| Compound | Space group | System | Functional | Result |
|---|---|---|---|---|
| Zr₂Ti₂GeSi | P4mm, #99 | -1% (001) biaxial strain | PET-OMat-S (machine-learned potential) | E_strain 2.516 meV/atom; mean in-plane stress (negative in compression) -2.265 GPa |
| SrMg₂Bi₂ | I4/mmm, #139 | -1% (001) biaxial strain | DFT (PBEsol) | E_strain 1.190 meV/atom; mean in-plane stress (negative in compression) -0.618 GPa |
| Ba₃PtO₄ | I4/mmm, #139 | +1% (001) biaxial strain | PET-OMat-S+D3(BJ) (machine-learned potential) | E_strain 3.317 meV/atom; mean in-plane stress (negative in compression) 2.835 GPa |
| Sr2CN2F2 | P-3m1 | +1% uniaxial strain along [1-100], other dimensions held | DFT (PBEsol) | E_strain 0.498 meV/atom; uniaxial tensile stress (negative in compression) 0.960 GPa |
| RuAl₂ | Fddd, #70 | (001) biaxial strain, ε∥ = -3%, ε⊥ = 0 | rSCAN | E_strain 37.14 meV/atom; mean in-plane stress (negative in compression) -15.62 GPa |
| Sb2Se2Te | R3m | -3% uniaxial strain along [0001], other dimensions held | optB86b-vdW | E_strain 4.291 meV/atom; uniaxial tensile stress (negative in compression) -1.646 GPa |
| Mg₅ZnO₆ | R32, #155 | +1% (0001) biaxial strain | rigid-ion Morse (force field) | E_strain 1.759 meV/atom; mean in-plane stress (negative in compression) 2.451 GPa |
| TiNbGaAl | Pmmm, #47 | +1% (100) biaxial strain | PET-OMat-S (machine-learned potential) | E_strain 1.757 meV/atom; mean in-plane stress (negative in compression) 1.416 GPa |
| beta-moly disilicide | - | (101̄0) biaxial strain, ε∥ = +2.4%, ε⊥ = 0 | DFT (PBEsol) | E_strain 25.26 meV/atom; mean in-plane stress (negative in compression) 12.03 GPa |
| Mg4GeSe5 | I4/m | +1% biaxial strain in the (001) plane | TPSS | E_strain 1.180 meV/atom; mean in-plane stress (negative in compression) 1.401 GPa |
| GaAlN2 | R3m | +1% uniaxial strain along [11-20] | PET-OMat-S (machine-learned potential) | E_strain 1.080 meV/atom; uniaxial tensile stress (negative in compression) 2.992 GPa |
| beta-cristobalite SiO2 | I-42d | +1.6% biaxial strain in the (001) plane, other dimensions held | BEEF-vdW | E_strain 0.825 meV/atom; mean in-plane stress (negative in compression) 0.844 GPa |
| Si2GeSn | Fmm2 | +0.5% uniaxial strain along [001] | GFN1-xTB (tight binding) | E_strain 0.098 meV/atom; uniaxial tensile stress (negative in compression) 0.250 GPa |
| KAsF6 | R-3 | -3% uniaxial strain along [0001] | r2SCAN meta-GGA | E_strain 1.882 meV/atom; uniaxial tensile stress (negative in compression) -1.563 GPa |
| Na₂GeN₂ | I4/mmm, #139 | +1.5% (100) biaxial strain | CHGNet 0.3.0 (machine-learned potential) | E_strain 1.739 meV/atom; mean in-plane stress (negative in compression) 1.163 GPa |
| Ta₆NiPt₃ | Amm2, #38 | -0.75% (100) biaxial strain | PET-OMat-S (machine-learned potential) | E_strain 2.335 meV/atom; mean in-plane stress (negative in compression) -2.999 GPa |
| ZrNiCuSi₂ | I4̄m2, #119 | +1.2% uniaxial strain parallel to [100] | SevenNet-l3i5 (machine-learned potential) | E_strain 0.738 meV/atom; uniaxial tensile stress (negative in compression) 1.424 GPa |
| zinc-blende cadmium(II) telluride | F4̄3m, #216 | +1% (110) biaxial strain | DFT (PBEsol) | E_strain 1.406 meV/atom; mean in-plane stress (negative in compression) 0.659 GPa |
| delafossite LaCuO₂ | - | +1.2% (0001) biaxial strain | r2SCAN+D3(BJ)-ATM+SOC | E_strain 2.737 meV/atom; mean in-plane stress (negative in compression) 2.012 GPa |
| Cd4Zn2SeS3Te2 | C2 | -1.5% biaxial strain in the (001) plane | MACE-MPA-0 (machine-learned potential) | E_strain 1.928 meV/atom; mean in-plane stress (negative in compression) -0.739 GPa |
| rock-salt InN | Fm-3m | -1% uniaxial strain along [111] | TM | E_strain 1.318 meV/atom; uniaxial tensile stress (negative in compression) -3.030 GPa |
| spinel CdIn2O4 | Fd-3m | +1% uniaxial strain along [001], other dimensions held | PET-OMat-S (machine-learned potential) | E_strain 0.732 meV/atom; uniaxial tensile stress (negative in compression) 1.590 GPa |
| Al₅As₂Sb₃ | R3̄m, #166 | -1% (112̄0) biaxial strain | PET-OMAD-S (machine-learned potential) | E_strain 1.580 meV/atom; mean in-plane stress (negative in compression) -1.204 GPa |
| CdIn₂GeSbAs₃ | Cm, #8 | -0.75% uniaxial strain parallel to [010] | SevenNet-l3i5 (machine-learned potential) | E_strain 0.257 meV/atom; uniaxial tensile stress (negative in compression) -0.369 GPa |